DFT results

Zr8K15ClO24 [P1, no. 1]
functional: HSE06 hybrid DFT
density: 3.29 g/cm³
energy above competing phases: 69 meV/atom

CuC5 [Cmcm, no. 63]
functional: r2SCAN+rVV10
density: 3.48 g/cm³
energy above competing phases: 350 meV/atom
cohesive energy: 6.76 eV/atom
states at Fermi level: 0.13 per eV per atom